Calculated properties

Formula  Space group  Theory  Average volume per atom [Å^3/atom]
TiMoGe  Pnma, #62  r2SCAN meta-GGA  15.8
Ge2TeS2  Cc  r²SCAN+rVV10  32.5